Calculated properties

DFT-r2SCAN predicts that a cobalt substitutional on titanium (Co_{Ti}) in tetragonal strontium titanium oxide (space group No. 140) (total magnetization (μB): 4 for q = -1, 3 for q = -2) (remark: the spin is unsure; a lower electronic state was found; depends on the cell's size; may include a distortion of the host itself; such values missed their lab check) has a ΔE_rel at q = -1, initial geometry q = -2 of 0.71 eV, a SHR in charge state -1, from the geometry of charge state -2 of 15, an effective phonon energy at charge -1, -1/-2 configuration coordinate of 34 meV, a ΔE_rel at q = -2, initial geometry q = -1 of 0.78 eV, a SHR in charge state -2, from the geometry of charge state -1 of 16 and an effective phonon energy at charge -2, -1/-2 configuration coordinate of 37 meV.
RPBE at r2SCAN's lattice predicts that a phosphorus substitutional on silicon (P_{Si}) in sinoite (disilicon dinitride oxide) (C1 geometry, q = -1) has a length of the defect's P-O bond of 1.625 Å.
DFT-r2SCAN predicts that a Ga atom (bonded to 5 O; 3.53 Å from the defect) at an O vacancy with one H 3.5 Å away (charge -1; as H on metal; the missing O was bonded to 1 Ga and 3 Zn; the metals nearest to the vacant site are Zn at 1.5 Å, Ga at 1.7 Å, Zn at 2.0 Å, In at 3.3 Å and Ga at 3.5 Å) in amorphous In-Ga-Zn oxide (In:Ga:Zn = 3:2:1) (remark: such values missed their lab check; a learned potential made the glass; metals trap two of the electrons, and in HSE06 such forms are almost never as stable as charge +1) has a ⁷¹Ga quadrupole coupling C_Q (eQV_zz/h) of -6.4 MHz and a quadrupole asymmetry parameter η of 0.27.
DFT-HSE06 predicts that an oxygen–germanium defect pair (Oᵢ–Ge_{Al}) in α-aluminium oxide (space group No. 167) (charge state 0, total spin 1/2, approximate point group C1) (remark: this charge is never the stable one) has an integrated spin density summed over all Al sites of -0.01 electrons, an integrated spin density summed over all Ge sites of -0.01 electrons and an integrated spin density summed over all O sites of 1.02 electrons.
DFT-r2SCAN predicts that antipolar o-HfO₂ (Pbca) with 6.25% Ca cation substitution compensated by 3.12% vacancies on the O sublattice (on a (111) polar-phase template at 0% epitaxial strain, in its own energetically favored orientation, one Hf₃₀Ca₂O₆₂ quasirandom configuration) (remark: not checked against measurements) has a ΔE vs. polar Pca21 film of -16.6 meV per formula unit.
DD-r2SCAN gives a vacancy–manganese defect pair (V_{N}–Mn_{Ga}) in gallium(III) nitride (GaN) (M_tot = 4 μ_B at q = +1, M_tot = 5 μ_B at q = 0, metastable state at q = +1) (remark: such values missed their lab check) a ΔE_rel at q = +1, initial geometry q = 0 of 0.59 eV, a SHR in charge state +1, from the geometry of charge state 0 of 17, an effective phonon energy at charge +1, +1/0 configuration coordinate of 30 meV, a ΔE_rel at q = 0, initial geometry q = +1 of 0.77 eV, a SHR in charge state 0, from the geometry of charge state +1 of 21 and an effective phonon energy at charge 0, +1/0 configuration coordinate of 32 meV.
rev-vdW-DF2//r2SCAN+rVV10 predicts that the reaction Al* + 3 F* + 3 Hdmae(g) → Al vacancy + Al(dmae)3(g) + 3 HF(g) (dmae = 2-dimethylaminoethoxide) at a top Al atom (originally bonded to 5 F) on α-AlF₃(01-12) at its fivefold-coordinated site (surface unit cell of 1.92 nm²) (remark: r2SCAN+rVV10 missed its lab check on which materials etch) has a ΔE_rxn per atom removed (overall reaction) of 4.67 eV.
HSE06-D3//r2SCAN+rVV10 gives N₂ on 4H-SiC(0001) terminated by one H atom per surface Si atom (adsorbed as the whole molecule, 1.02 per square nanometre) (remark: not checked against measurements) an Ead (negative values indicate attraction to the surface) of -0.10 eV.
HSE06 ΔSCF on r2SCAN+rVV10 geometries predicts that a surface Zr atom (bonded to 6 O, and to I of the adsorbate; 1.2 Å below the adsorbate-free surface's top heavy atom; one of 2 alike) beside intact adsorbed SiH2I2 on clean monoclinic ZrO₂(-111) surface (θ = 0.75 nm⁻²) (remark: its lab check passed, but had no case like this; partly dissociated, with a bond stretched by over 18%; its calibration, in a metal, may not carry over; at best metastable, as a reacted form is lower; less sure for a transition metal in a compound) has a Zr 3d5/2 binding energy (referenced to the vacuum level of the adsorbate-free surface, calibrated to one measured line) of 186.86 eV.
r2SCAN+rVV10 gives Mg-Zr co-doped h-BN-like AlN (16.7% Mg, 16.7% Zr of cation sites), constrained to be planar (on a wurtzite-phase (0001) template at -3% epitaxial strain, single quasirandom Al₃₂Mg₈Zr₈N₄₈ supercell) (remark: not checked against measurements) a lattice constant a of 3.146 Å and a c of 4.751 Å.
DFT-r2SCAN gives titanium trialuminide (TiAl₃) (space group No. 139) (D0₂₂, (010)[100] shear, other stress components relaxed) a normal strain εn across the shear plane at γ = 1.4% of 0.0 %, a normal strain εn across the shear plane at γ = 3.5% of 0.2 %, a normal strain εn across the shear plane at γ = 7% of 0.9 %, a normal strain εn across the shear plane at γ = 10.5% of 1.9 %, a normal strain εn across the shear plane at γ = 14% of 3.3 % and a normal strain εn across the shear plane at γ = 17.5% of 5.0 %.
rev-vdW-DF2 gives the reaction HCOOH* → HCO* + OH* on Ru(0001) precovered with 2.9 tmm per nm² (1.02 nm² cell, tmm: trimethylenemethane) (remark: not checked against measurements; an adsorbed state may be short-lived) a reaction energy with each species adsorbed separately of -0.29 eV.